Mo₂Ta₃ (space group R3̄m), neutral missing Mo atom, 35-atom cell, Ta-rich; r2SCAN+D3(BJ); energy of formation 3.31 eV
C₆Hf₂Ta₆V (space group Immm); PET-OMat-S (machine-learned potential); transverse sound velocity v_t of the polycrystalline aggregate 2.958 km/s; Debye temperature Θ_D from the average sound velocity 414.2 K
MnMoO₆Te (space group P2₁2₁2), sheet, 1 layer; r2SCAN+rVV10 (remark: not the ground state); E_vac − E_CBM 4.79 eV
NaHoS2 (space group R-3m); vdW-DF-cx+U (remark: not the ground state); theoretical E_g 2.15 eV
La5P4Sb (space group C2/m), (100) surface, 12.4 Å film; r2SCAN; surface energy γ 1.42 J/m2
As₂LaLi₃ (space group P3̄m1), (101̄0)-oriented surface, 18.7 Å film; vdW-DF2 (remark: doubtful: it includes the strain energy of another functional's geometry); surface energy γ 1.06 J/m2
Au₃Ba₂Cu (space group Fmmm), neutral H at an interstitial site, 36-atom cell, from the pure elements; r2SCAN+SOC (remark: doubtful: it includes the strain energy of another functional's geometry); energy of formation -0.08 eV
NaLi2LaP2 (space group P-3m1), Cd substituting for Li, 1 in 18; HSE06; theoretical width of the largest electronic gap close to E_F 1.151 eV; theoretical energy gap between occupied and unoccupied states 0.000 eV
Mg3AgIn12 (space group P4/mmm); WC; density of states within about 0.4 eV of the Fermi energy 0.401 states/eV per atom
GaHf₂Mn₃ (space group P6₃/mmc), (101̄0)-oriented surface, 12.7 Å film; PBEsol; work function 4.08 eV
Na2GeS3 (space group P21/c), Te substituting for S (5-fold site), 1 in 12; HSE06; cell parameter a 7.052 Å; length of lattice vector b 15.67 Å; lattice constant c 5.872 Å; mean nearest-neighbor distance d_NN of the dopant site 2.515 Å; change in average atomic volume 3.805 %
TaV3Pd4 (space group I4mm); rMS-RPBEl; density of states within about 0.4 eV of the Fermi energy 0.882 states/eV per atom
AgPd₅Zn₄ (space group P4/mmm), (101)-oriented surface, 11.4 Å film; r2SCAN+rVV10; theoretical E_g 0.00 eV
Hf7TiC8 (space group P4/mmm), P substituting for C (site 1 of 4), 1 in 16; v2-sregTM; density of states within about 0.4 eV of the Fermi energy 0.152 states/eV per atom
Nb3V2C2N3 (space group P3m1), Mo substituting for Nb (site 1 of 3), 1 in 12; HSE06; energy of substitution 0.24 eV
LuSc3C2F4 (space group Cm); HSE06; mass per unit volume 5.072 g cm⁻³; ⟨d_NN⟩ 2.228 Å; cell parameter a 15.06 Å; length of lattice vector b 3.337 Å; lattice constant c 5.777 Å; lattice parameter β (conventional cell) 112.4 deg
LaMg₂Zn₂ (space group I4/mmm); rMS-RPBEl; theoretical E_g 0.00 eV
Co₄CrFe₃Mn₃Si₅ (space group R3m); r2SCAN (remark: doubtful); ΔE_f -0.33 eV per atom
Mg₅P₄Sr (space group P3̄m1); MACE-MPA-0 (machine-learned potential); lowest zone-center optical phonon frequency (negative if imaginary) 74.56 1/cm
Pd5BiSe2, In substituting for Bi in a sheet, 1 in 4; PBEsol; density of states within about 0.4 eV of the Fermi energy 0.581 states/eV per atom
Pd₃Rh₂ (space group R3̄m), (101̄1)-oriented surface, 9.4 Å film; PBEsol; work function 5.01 eV
ZrTi2H4 (space group Fd-3m), W substituting for Ti, 1 in 16; r2SCAN+SOC (remark: doubtful); energy of substitution 1.39 eV
BiNa₂Rb (space group Fm3̄m), (110)-oriented surface, 16.9 Å film; r2SCAN; E_vac − E_VBM 2.74 eV
Na4OI2 (space group I4/mmm), (100) surface, 4.6 Å film; MS-PBEl; E_vac − E_CBM 1.71 eV